formula & space group & system & functional & remark & result \\
\hline
CuCrSe2 & R3m & - & DFT-LDA & - & average DOS within approximately ±0.2 eV of the Fermi level 0.206 states/eV per atom; average v$_{F}$ 1.918 10⁵ m/s; near-E$_{F}$ spin polarization 84.61 %; largest local magnetic moment (spin contribution) 2.773 μ_B \\
SrAuSn$_{3}$ & I4mm, no. 107 & - & DFT-LDA & - & average DOS within approximately ±0.2 eV of the Fermi level 0.282 states/eV per atom \\
BaYB$_{2}$O$_{6}$ & R-3, no. 148 & - & WC & doubtful: the average over energy may be far from the value at the Fermi level itself, and can even change the other way & average DOS within approximately ±0.2 eV of the Fermi level 0.856 states/eV per atom \\
NiPd$_{5}$ & Cmmm, no. 65 & - & optB88-vdW & - & average DOS within approximately ±0.2 eV of the Fermi level 1.868 states/eV per atom; near-E$_{F}$ spin polarization -45.04 %; largest local magnetic moment (spin contribution) 0.875 μ_B \\
CaLuS$_{2}$ & R-3m, no. 166 & - & DFT-LDA & - & average DOS within approximately ±0.2 eV of the Fermi level 0.300 states/eV per atom; average v$_{F}$ 7.295 10⁵ m/s \\
HfNbW2C4 & Cmmm & - & HSE03 & - & average DOS within approximately ±0.2 eV of the Fermi level 0.336 states/eV per atom \\
YGe$_{2}$ & P6/mmm, no. 191 & - & r²SCAN-L & - & average DOS within approximately ±0.2 eV of the Fermi level 0.481 states/eV per atom; average v$_{F}$ 6.690 10⁵ m/s \\
Ru$_{2}$Al$_{3}$ & I4/mmm, no. 139 & -1% [100] uniaxial strain & r2SCAN meta-GGA & - & average DOS within approximately ±0.2 eV of the Fermi level 0.248 states/eV per atom; E(ε) − E(0) 1.187 meV/atom; uniaxial tensile stress (negative in compression) -2.825 GPa \\
Ni2CuIn3 & Cmmm & - & DFT (PBEsol) & - & average DOS within approximately ±0.2 eV of the Fermi level 0.446 states/eV per atom; G$_{Hill}$ 47.54 GPa; E$_{VRH}$ 124.8 GPa; direction-averaged ω$_{p}$ 5.504 eV; mean ρ$_{0}$ × λ over crystal directions 11.71 10⁻¹⁶ Ω m²; ν$_{H}$ 0.313 \\
TiCl$_{3}$ & R-3, no. 148 & pressurized to 3 GPa & rVV10 & - & average DOS within approximately ±0.2 eV of the Fermi level 0.665 states/eV per atom; near-E$_{F}$ spin polarization 99.89 %; largest local magnetic moment (spin contribution) 0.802 μ_B \\
Ti$_{2}$PtCuIn$_{2}$ & P-6m2, no. 187 & - & HSE06 hybrid DFT & - & average DOS within approximately ±0.2 eV of the Fermi level 0.533 states/eV per atom \\
ZrNbGeS$_{6}$ & P3m1, no. 156 & - & HSE06 hybrid DFT & - & average DOS within approximately ±0.2 eV of the Fermi level 0.203 states/eV per atom \\
Mg$_{2}$HgN$_{2}$ & I4/mmm, no. 139 & - & DFT-LDA & - & average DOS within approximately ±0.2 eV of the Fermi level 0.221 states/eV per atom \\
ZrNbWPd & Immm, no. 71 & +1% [010] uniaxial strain & HSEsol & - & average DOS within approximately ±0.2 eV of the Fermi level 0.593 states/eV per atom; E(ε) − E(0) 1.013 meV/atom; uniaxial tensile stress (negative in compression) 1.713 GPa \\
YCoAl$_{5}$ & P4/mmm, no. 123 & - & r²SCAN-L & - & average DOS within approximately ±0.2 eV of the Fermi level 0.277 states/eV per atom \\
Ba$_{2}$ZrTaO$_{6}$ & Fm-3m, no. 225 & constrained to the Ba$_{2}$TiTaO$_{6}$ lattice & r²SCAN+rVV10 & - & average DOS within approximately ±0.2 eV of the Fermi level 0.177 states/eV per atom \\
Ti$_{2}$Pt$_{2}$Pd$_{2}$InAl & P-4m2, no. 115 & - & DFT-LDA & - & average DOS within approximately ±0.2 eV of the Fermi level 0.781 states/eV per atom \\
BaPdGe$_{3}$ & I4mm, no. 107 & pressurized to 0.5 GPa & SCAN & - & average DOS within approximately ±0.2 eV of the Fermi level 0.366 states/eV per atom \\
Co$_{2}$Ga$_{2}$Ge & P-3m1, no. 164 & - & AM05 & - & average DOS within approximately ±0.2 eV of the Fermi level 0.647 states/eV per atom \\
LaAl$_{2}$Si$_{2}$ & P-3m1, no. 164 & constrained to the MgAl$_{2}$Si$_{2}$ lattice & r2SCAN meta-GGA & - & average DOS within approximately ±0.2 eV of the Fermi level 0.318 states/eV per atom \\
PdAuIn$_{2}$ & P-3m1, no. 164 & (0001)-plane biaxial strain: +3% & TPSS & - & average DOS within approximately ±0.2 eV of the Fermi level 0.415 states/eV per atom; average v$_{F}$ 9.512 10⁵ m/s \\
Pt$_{5}$In & P-62m, no. 189 & (0001)-plane biaxial strain: -1.6% & vdW-DF-cx & - & average DOS within approximately ±0.2 eV of the Fermi level 1.077 states/eV per atom; E(ε) − E(0) 8.440 meV/atom; direction-averaged in-plane stress σ$_{ip}$ (positive for tension) -5.554 GPa \\
Hf$_{3}$Si$_{2}$ & P4/mbm, no. 127 & - & LAK & - & average DOS within approximately ±0.2 eV of the Fermi level 0.553 states/eV per atom \\
PbHg$_{4}$S$_{3}$Se$_{2}$ & C2/m, no. 12 & - & EV93 & - & average DOS within approximately ±0.2 eV of the Fermi level 0.097 states/eV per atom \\